cubic TiWMoIr (F-43m) / TPSS / volume: 15.2 Å³ per atom
VMo3 (P4/mmm) / HSE06 hybrid DFT / bulk modulus: 272 GPa
cubic Hf3N4 / r2SCAN meta-GGA / formation energy: -1.79 eV per atom
hexagonal MoRu3 (P6_3/mmc) / r2SCAN meta-GGA / formation energy: -0.06 eV per atom
Na2InGaSe4 (I-4), at 0.5 GPa / PBE0-1/3 / calculated smallest direct gap: 3.856 eV
tetragonal MnCuFe2Pt2Ni6 (I4mm) / AM05 / density of states within about 0.4 eV of the Fermi level: 1.093 states/eV per atom / spin polarisation near the Fermi level: -28.34 % / largest spin moment on one atom: 3.305 μB
tetragonal Cs2PdH4 (P4_2/mnm), under uniaxial strain of +3.6% in the [001] direction, other dimensions fixed / GGA-PBEsol / static dielectric constant: 6.5
tetragonal MoIr (P4/mmm) / vdW-DF3-opt1 / density of states within about 0.2 eV of the Fermi level: 0.524 states/eV per atom / mean Fermi velocity: 7.368 10⁵ m/s